According to ωB97X-D3(BJ), gaseous Si(NH2)3⁺ (singlet, cation of: triamidosilicon) has a Si–N distance (center to ligand) of 1.646 Å and a bond angle ∠(N–Si–N) of 120 degrees.

According to r2SCAN+rVV10, a freestanding (101)-oriented tetragonal Hf0.5Zr0.5O2 (P42/nmc) thin film with a thickness of 6 cation layers (hkl relative to a 3.6 Å × 3.6 Å × 5.2 Å cell, alternating Hf and Zr cation planes, each surface covered with 2 H2O per 45 Å² cell) (remark: this method missed its lab check) has an E_surf (mean of both faces, relative to the crystal and free H2O at 0 K) of 0.43 J/m^2 and an average adsorption energy E_ads per H2O molecule, referenced to the clean slab (negative if favourable) of -1.515 eV.

According to r2SCAN ΔSCF, an In atom (with a share of the trapped electrons; neighbours O at 2.15, 2.21, 2.32, 2.44 and 2.62 Å; nearest metal Ga at 2.66 Å; 1.79 Å from the defect) at an O vacancy (charge 0; the missing O was bonded to 3 In and 1 Ga; nearest metals Ga at 1.5 Å, In at 1.8 Å, In at 2.4 Å, In at 3.3 Å and Ga at 3.3 Å) in indium gallium oxide (amorphous, 3 In per 1 Ga) (remark: not checked against measurements; a learned potential made the glass) has an EB(In 3d) − ⟨EB(In 3d, defect-free film)⟩ of -0.08 eV.

At the PBEsol on r2SCAN+rVV10 geometries level, substitutional La_Hf defect at the (100) 180° domain wall of Pca2_1 HfO2 (unflipped tetragonal distortion, zero polar-layer shift across the wall, q = -1, defect at x = 0, y = 0, z = 0 of the nonpolar parent cell, areal density 1/(51 Å²) on the wall, wall migration with oxygen remaining in the same tetrahedral hole) (remark: not checked against measurements; the wall slides freely from some places; the fixed cell favours places midway through a step; depends on the cell's width; uncorrected for its images' field, which can attract the wall) shows an Ea for domain-wall motion past the defect (overall, easy direction) of 0.485 eV and an overall energy barrier for the domain wall to pass the defect, harder direction of 0.492 eV.

At the HSE06 level, a V_O+2H complex in a-InGaZnO (In:Ga:Zn = 1:1:4) (6 potential electron traps sampled, Fermi level at the conduction band bottom) (remark: a learned potential made the glass; not checked against measurements) shows a fraction of sites where charge state +2 has the lowest formation energy of 100 %.

At the r2SCAN+rVV10 level, the reaction Si-O + HF → Si-F + H-O of one molecule with one Si-O bond in amorphous SiO2 (densified) (at one 1.64 Å bond picked for a low product, with the attacked Si bonded to 4 O, and the leaving O to 2 Si at an angle of 123° to the bond, at the transition state) (remark: the glass is a bond-switching model; a higher saddle may lie on the way) shows a ν_imag (rest of the glass frozen) of 588 cm-1, a r(Si_attacked–O_leaving) of 1.78 Å, a r(Si_attacked–F_molecule) of 1.89 Å, a distance between the attacking molecule's fluorine and the transferring hydrogen of 1.19 Å and an interatomic distance between the departing O and the migrating H of 1.18 Å.

According to PBE0-D3(BJ)/SMD//B3LYP-D4 with 12 explicit outer waters, the reaction [TiO(OH)4]²⁻ + C2H4O3 ⇌ [TiO(C2H2O3)(OH)2]²⁻ + 2 H2O in aqueous solution (ligand, in any protonation state: glycolate) (remark: not checked against measurements, and ωB97M-V/SMD's mean absolute error on binding constants is 1.8 log units) has a decadic logarithm of Keq at 25 °C of 12.7.

At the HSE06-D3(BJ)//r2SCAN+rVV10 level, the reaction Y* + 3 F* + 2 Al(CH3)3(g) → Y vacancy + YF(CH3)2(g) + 2 AlF(CH3)2(g) at a top Y atom (originally bonded to 8 F) on YF3(010) facet (simulation cell with a 1.66 nm² cross-section parallel to the surface) (remark: r2SCAN+rVV10 missed its lab check on which materials etch) shows an overall reaction energy, normalized per atom removed of 7.17 eV.

At the LAK on r2SCAN geometries level, an O atom (bonded to 1 In, 1 Ga and 1 Zn; 2.90 Å from the defect) at an O vacancy holding two H (charge +2; as one H on metal and a hydroxyl; the missing O was bonded to 2 In and 1 Ga; nearest metals Ga at 1.7 Å, In at 2.0 Å, In at 2.3 Å, In at 3.6 Å and Zn at 4.6 Å) in amorphous InGaZnO4 of low density (4.75 g/cm³) (remark: such values missed their lab check; a learned potential made the glass; the sign means little, as η is near 1) shows a nuclear quadrupole coupling constant C_Q of ¹⁷O of -4.65 MHz.

According to PBE0-D3(BJ)//ωB97X-D3(BJ), the ionizing collision of an electron with a free WH2Cl3 molecule producing WH2Cl2 + Cl⁺ + 2e (remark: not checked against measurements; a structure keeps a stray imaginary mode) has a 0 K thermochemical limit for the reaction of 16.58 eV.

At the LDA on r2SCAN+rVV10 geometries level, Al_Hf–V_O pair at the 180° (100) DW in polar o-phase Hf0.5Zr0.5O2 (Pca2_1) (tetragonal displacement pattern kept, polar layers unshifted, cations ordered on alternate (001) planes, +1 charge state, defect at (x, y, z) = (0, 0, 0) and (0.25, -0.25, -0.25) of the nonpolar parent cell, 3-fold O site, areal defect density 1/(51 Å²) on the wall) (remark: not checked against measurements; the wall slides freely from some places; the fixed cell favours places midway through a step; the wall is held partway through a step, so it depends on the defects' spacing; uncorrected for its images' field, which can attract the wall) shows a defect binding energy at the domain wall, where positive values favor binding of 0.474 eV.

According to scalar-relativistic CCSD(T), a free pair of neutral magnesium and silver atoms (lowest electronic state found, relative to the separated-atom limit) (remark: not checked against measurements) has an interatomic potential energy U(r) at r = 0.5 Å of 1087.3 eV, an interatomic potential energy U(r) at r = 0.6 Å of 618.8 eV, an interatomic potential energy U(r) at r = 0.7 Å of 374.5 eV, an interatomic potential energy U(r) at r = 0.8 Å of 237.1 eV, an interatomic potential energy U(r) at r = 0.9 Å of 153.8 eV and an interatomic potential energy U(r) at r = 1 Å of 99.01 eV.

According to rev-vdW-DF2, solid Al2(C7H16NO2)2(Me)4 (C7H16NO2 has SMILES COCCNCC(C)(C)[O-]) (molecular solid, space group: P-1, formula units per primitive cell: 2) has a shortest intermolecular d(Al···C) of 4.39 Å.

At the scalar-relativistic r2SCAN level, a free pair of neutral chlorine and tellurium atoms (lowest electronic state found, relative to the separated-atom limit) (remark: not checked against measurements) shows an interatomic potential energy U(r) at r = 0.6 Å of 947.0 eV, an interatomic potential energy U(r) at r = 0.7 Å of 566.3 eV, an interatomic potential energy U(r) at r = 0.8 Å of 352.4 eV, an interatomic potential energy U(r) at r = 0.9 Å of 230.4 eV, an interatomic potential energy U(r) at r = 1 Å of 154.8 eV and an interatomic potential energy U(r) at r = 1.1 Å of 105.3 eV.

According to r2SCAN, a Si dangling bond (backed by two Si and one O) near the interface of SiO2 on Si(001) under 1.5% biaxial tension (0.8 Å into the Si from interface 2) (remark: one site in one model; one charge is only metastable; the same calculation in HSE06 failed its lab check) has a thermodynamic transition level ε(0/-1) relative to the Si valence band maximum of 1.04 eV.

According to PBEsol with a finer k-mesh on r2SCAN+rVV10 geometries, a short-circuited Mo(110)/Hf0.5Zr0.5O2(001)/Mo(110) capacitor with a polar Pca2_1 film (8 cation planes thick, ordered alloy, bcc Mo strained to fit the film, abrupt single-domain model, polarization counted from cubic fluorite, with Y in place of all the outermost cations and 1/2 O removed for each outermost cation at its top interface, at the bottom electrode) (remark: the same calculation in r2SCAN+rVV10 missed its lab check; includes any change in the interface's bonding) has an n-type Schottky barrier for P away from the electrode relative to P toward it of 0.14 eV.

At the r2SCAN+rVV10 level, one He atom in Si27C18O45H54 model of porous organosilicate glass (SiCOH) with two methyls for every three silicon atoms (saddle-point configuration at one amorphous cell's bottleneck, nearest atom 2.62 Å from the bottleneck center in the gas-free matrix, minimum penetrant–matrix distance He–H 2.72 Å) (remark: the glass is a bond-switching model) shows a highest harmonic vibrational wavenumber of the guest in the rigid glass of 130 cm-1 and a harmonic vibrational frequency of the guest's 2nd highest mode with the glass atoms frozen of 80 cm-1.

At the rev-vdW-DF2 level, CH3C(O)NCH2* + O* → CH3C(O)NCH* + OH* on Cu(111) (remark: this method missed its lab check) shows an activation energy relative to the separately adsorbed reactants of 0.99 eV.

According to r2SCAN-D4//ωB97X-D3(BJ), the pre-reaction complex of the gas-phase reaction HfCl4 + HOSiH2OSiH2OH → Hf(OSiH2OSiH2OH)Cl3 + HCl (singlet; path: direct proton transfer from the second OH; second reactant: a molecular model of a pair of neighbouring silanols; surface modeled: silica) (remark: not checked against measurements) has an enthalpy at 298 K with respect to the infinitely separated reactants of -113.8 kJ mol⁻¹.

According to HSE06-D3(BJ)//r2SCAN+rVV10, the reaction Hf* + 4 F* + THF(g) → Hf vacancy + HfF4(THF)(g) at a top Hf atom (originally bonded to 6 F) on HfF4(100) facet (simulation cell with a 1.52 nm² cross-section parallel to the surface) (remark: not checked against measurements) has an overall reaction energy, normalized per atom removed of 2.26 eV.

According to binary-encounter-Bethe (BEB) theory on Hartree-Fock orbitals with an ωB97M-V threshold, gaseous YI3 (name: yttrium triiodide) (remark: not checked against measurements; Hartree-Fock's electronic state may differ from DFT's) has a total electron ionization cross section at 70 eV of 19.1 Å², a total electron ionization cross section at 100 eV of 17.4 Å², a total electron ionization cross section at 200 eV of 12.7 Å², a total electron ionization cross section at 500 eV of 6.96 Å² and a total electron ionization cross section at 1000 eV of 4.11 Å².

According to PBEsol ΔSCF on r2SCAN+rVV10 geometries, a surface Si atom (bonded to O and Si, and to 2 O of the adsorbate; 0.4 Å below the adsorbate-free surface's top heavy atom) beside reacted RuO4 (split into O2Ru (on Si) and 2 × O (on Si)) on dimerized Si(100) (2×1) fully covered by OH/H pairs, one per dimer, with the OH groups in line along one side of the row (surface coverage 0.85 nm⁻²) (remark: its lab check passed, but had no case like this; other products may be lower) has a BE(Si 2p3/2) relative to E_vac of the surface prior to adsorption (single-line experimental calibration) of 105.70 eV and a Si 2p3/2 chemical shift referenced to the substrate's own Si 2p3/2 line of 1.99 eV.

At the PBE0-D3(BJ)//ωB97X-D3(BJ) level, dissociative electron ionisation of an isolated RhCl2 molecule into RhCl⁺, atomic chlorine and 2 outgoing electrons (remark: not checked against measurements) shows a 0 K thermochemical limit for the reaction of 12.13 eV.

According to rev-vdW-DF2, CH3CH(O)CH2NC adsorbed on Ni-terminated δ-Ni2Si(100) (axes b < a < c) (remark: this method missed its lab check) has a formation energy referenced to gas-phase CH4, NH3, H2O and H2 of 3.81 eV.